Simulation summary

Compound  Functional  Length of the new tin–nitrogen bond in the first reaction product [angstrom]  Mayer bond order of the first product's new tin–nitrogen bond  Hirshfeld atomic charge of tin in product 1 [e]  Distance between the newly bonded Si and C atoms in the second product [angstrom]  Mayer bond index for the Si-C bond formed in the second product  Hirshfeld partial charge q(Si) in the second product [e]
the gas-phase ligand exchange Sn(CH3)4 + SiH3N(CH3)2 → Sn(N(CH3)2)(CH3)3 + SiH3CH3  ωB97X-D3(BJ)  2.03  0.82  0.56  1.87  1.10  0.31